Computed values

Formula	Space group	Theory	Volume [Å³ per atom]
Sc2YN3 (scandium yttrium nitride)	P-3m1	SevenNet-0 (machine-learned potential)	13